DFT results

saddle point of the gas-phase IrCl3 + HN(CH3)2 → Ir(N(CH3)2)Cl2 + HCl protolysis step, triplet PES by ωB97X-D3(BJ) => Ir-Cl distance (breaking bond) 2.52 Å, MBO of the breaking Ir–Cl bond 0.38, H-N distance (breaking bond) 1.85 Å, MBO of the breaking H–N bond 0.09, r(Ir–N) for the bond being formed 1.93 Å, Mayer bond index for the forming Ir-N bond 0.97
intermediate in the gas-phase ligand metathesis IrCl(CO)3 + Si2H6 → IrH(CO)3 + SiH3SiH2Cl, 2S+1 = 1, sole reacting bonds present: Ir–Cl (reactant side), Ir–H (product side) by ωB97X-D3(BJ) => r(Ir–Cl) of the scissile bond 2.38 Å, Ir-Cl Mayer bond order (bond broken by the reaction) 0.68, r(Si–H) of the scissile bond 2.65 Å, Si-H Mayer bond order (bond broken by the reaction) 0.09, d(Ir–H) for the bond formed by the reaction 1.61 Å, Mayer bond order of the new Ir–H bond made by the reaction 0.78
TS of the protolysis IrCl3(g) + N2H4(g) → Ir(NH2NH)Cl2(g) + HCl(g), step 1 of 2 along the triplet reaction coordinate by ωB97X-D3(BJ) => r(Ir–Cl) of the scissile bond 3.48 Å, Ir-Cl Mayer bond order (bond broken by the reaction) 0.13, r(H–N) of the scissile bond 1.07 Å, H-N Mayer bond order (bond broken by the reaction) 0.79, d(Ir–N) for the bond formed by the reaction 2.05 Å, Mayer bond order of the new Ir–N bond made by the reaction 1.19